DFT results

formula, case, functional, remark, reaction energy of the ligand's uptake [eV]
fluorinated (-111)-oriented slab of monoclinic HfO2 with 18.3 × 10¹⁴ fluorine atoms per cm², "reaction Hf(CF3COO)* + F* + CF3COOH(g) → Hf(CF3COO)2* + HF(g) at a top Hf atom (originally bonded to 6 F; already out on the surface, 6.3 Å from its lattice site), restructured surface, 1.31 nm² supercell", ωB97M-V//r²SCAN+rVV10, "not checked against measurements; the surface has many rebuilt forms, and lower ones may exist; the surface is metastable, as it has a lower form", -0.49
fivefold-coordinated site on the α-AlF3 (01-12) surface, "reaction Al* + DME(g) → Al(DME)* (DME = 1,2-dimethoxyethane) at a top Al atom (originally bonded to 5 F), in-plane supercell area: 1.92 nm2", r²SCAN+rVV10, not checked against measurements, -2.75
β-ZrF4(100) slab, "reaction Zr(acnac)* + F* + Hacnac(g) → Zr(acnac)2* + HF(g) (acnac = 4-iminopent-2-en-2-olate) at a top Zr atom (originally bonded to 6 F), in-plane supercell area: 1.54 nm2", ωB97M-V//r²SCAN+rVV10, not checked against measurements; a state may be metastable; crowded by its periodic images, 0.21
β-ZrF4(100) with one added ZrF4 unit, "reaction Zr(PEt3)* + PEt3(g) → Zr(PEt3)2* at the added Zr atom (originally bonded to 6 F), 1.54 nm² cell", RPBE//r²SCAN+rVV10, not checked against measurements; a state may be metastable; crowded by its periodic images, -0.43